formula	case	theory	remark	result
thermal ALD of Ni2Al3 on Al-terminated Ni2Al3(10-11) from Ni(Me-amd)2, then AlH3(N(CH3)3)	doses: 10 Pa for 2 s then 100 Pa for 10 s, with 5 s purges, Me-amd: N,N'-dimethylacetamidinate	a mean-field microkinetic model on r²SCAN+rVV10//rev-vdW-DF2 (worse than guessing on published processes)	this model missed its lab check; growth from the precursor alone may be false; the precursor already loosens a ligand as it lands; the model has no sink for the precursor's carbon, so any that stays limits growth; saturation is unsure, as dense layers rebuild the surface; the cycles deposit an excess of the co-reactant's metal, off the film's composition, with solid AlN favoured; the co-reactant alone keeps depositing its own metal	net number of Al atoms deposited per unit area per cycle at 100 °C 33 atoms/nm²; net number of Ni atoms deposited per unit area per cycle at 100 °C 1.6 atoms/nm²
thermal ALD of NiAl on Al/Ni-terminated NiAl(110) from Ni(CH2CHCH2)Cp, then AlH3(N(CH3)3)	doses: 10 Pa for 2 s then 100 Pa for 10 s, with 5 s purges	a mean-field microkinetic model on r²SCAN+rVV10//rev-vdW-DF2 (worse than guessing on published processes)	this model missed its lab check; the model has no sink for the precursor's carbon, so any that stays limits growth; no growth of NiAl, with solid C favoured; that may be false, as this functional puts deposition too far uphill; the co-reactant alone keeps depositing its own metal	net number of Al atoms deposited per unit area per cycle at 100 °C 0.97 atoms/nm²; net number of Ni atoms deposited per unit area per cycle at 100 °C 0.00 atoms/nm²
thermal ALD of ZrAl3 on Al-terminated D023-ZrAl3(110) from ZrCl4, then Al(CH3)2Cl, then H2	doses: 10 Pa for 2 s then 100 Pa for 10 s then 100 Pa for 10 s, with 5 s purges	a mean-field microkinetic model on rev-vdW-DF2 (worse than guessing on published processes)	this model missed its lab check; saturation is unsure, as dense layers rebuild the surface; no growth of ZrAl3, with solid ZrC favoured; that may be false, as this functional puts deposition too far uphill	net number of Al atoms deposited per unit area per cycle at 100 °C 0.00 atoms/nm²; net number of Zr atoms deposited per unit area per cycle at 100 °C 0.00 atoms/nm²; net number of Al atoms deposited per unit area per cycle at 300 °C -0.21 atoms/nm²; net number of Zr atoms deposited per unit area per cycle at 300 °C -0.072 atoms/nm²
thermal ALD of RuAl on Al-terminated RuAl(100) from Ru(dmbd)(CO)3, then Al(N(CH3)2)3, then H2	doses: 10 Pa for 2 s then 100 Pa for 10 s then 100 Pa for 10 s, with 5 s purges, dmbd: 2,3-dimethylbutadiene	a mean-field microkinetic model on rev-vdW-DF2 (worse than guessing on published processes)	this model missed its lab check; growth from the precursor alone may be false; the model has no sink for the precursor's carbon, so any that stays limits growth; no growth of RuAl, with solid AlN favoured; that may be false, as this functional puts deposition too far uphill; the co-reactant alone keeps depositing its own metal; not yet steady	net number of Al atoms deposited per unit area per cycle at 300 °C 0.31 atoms/nm²
thermal ALD of CuAl2 on Al/Cu-terminated θ-CuAl2(101) from [Cu(Me-amd)]2, then Al(N(CH3)2)3, then H2	doses: 10 Pa for 2 s then 100 Pa for 10 s then 100 Pa for 10 s, with 5 s purges, Me-amd: N,N'-dimethylacetamidinate	a mean-field microkinetic model on rev-vdW-DF2 (worse than guessing on published processes)	this model missed its lab check; growth from the precursor alone may be false; the precursor already loosens a ligand as it lands; the model has no sink for the precursor's carbon, so any that stays limits growth; saturation is unsure, as dense layers rebuild the surface; no growth of CuAl2, with solid AlN favoured; that may be false, as this functional puts deposition too far uphill; the co-reactant alone keeps depositing its own metal; not yet steady; a gap in growth may be false, as a full layer can jam in the model	net number of Al atoms deposited per unit area per cycle at 300 °C 0.00 atoms/nm²; net number of Cu atoms deposited per unit area per cycle at 300 °C 0.0073 atoms/nm²